DFT results

| formula | theory | remark | desorption rate constant at 200 °C, log10(k/s⁻¹) | desorption rate constant at 300 °C, log10(k/s⁻¹) | desorption rate constant at 400 °C, log10(k/s⁻¹) |
|---|---|---|---|---|---|
| cyclo-CH(CH₂CH₃)CH₂CH₂CH₂CH₂CH₂ adsorption structure on Mo(111) | detailed balance with unit sticking on rev-vdW-DF2 | this method missed its lab check on binding energies | 8.8 | 10.1 | 11.0 |
| CH₃NC(CH₃)NCH₂ adsorbed on the Ni/Si-terminated NiSi(111) surface | detailed balance with unit sticking on rev-vdW-DF2 | this method missed its lab check on binding energies | -13.8 | -8.0 | -3.9 |
| SiH₃I surface species on an WSi₂(112) slab (tetragonal, Si-terminated) | detailed balance with unit sticking on r2SCAN+rVV10//rev-vdW-DF2 | the same calculation in rev-vdW-DF2 missed its lab check on binding energies | 10.6 | 11.3 | 11.8 |
| SiHF₃–MoSi₂(110) adsorption system (tetragonal substrate, molybdenum/silicon surface termination) | detailed balance with unit sticking on RPBE//rev-vdW-DF2 | the same calculation in rev-vdW-DF2 missed its lab check on binding energies | 11.0 | 11.8 | 12.4 |
| cyclo-CH₂CH₂CH₂CH₂CHCH adsorption structure on W(110) | detailed balance with unit sticking on rev-vdW-DF2 | this method missed its lab check on binding energies | -2.4 | 1.1 | 3.6 |
| AlHCl₂ on Rh(111) | detailed balance with unit sticking on RPBE//rev-vdW-DF2 | the same calculation in rev-vdW-DF2 missed its lab check on binding energies | -3.4 | 0.0 | 2.4 |
| H₂ adsorbed on the Si/Ti-terminated Ti₅Si₃(0001) surface | detailed balance with unit sticking on optB88-vdW//rev-vdW-DF2 | the same calculation in rev-vdW-DF2 missed its lab check on binding energies; the program warned about an electronic state | 11.2 | 11.7 | 12.0 |
| CH₂NH adsorbed on Si-terminated IrSi(011) (axes b < a < c) | detailed balance with unit sticking on r2SCAN+rVV10//rev-vdW-DF2 | the same calculation in rev-vdW-DF2 missed its lab check on binding energies | -2.1 | 1.4 | 3.8 |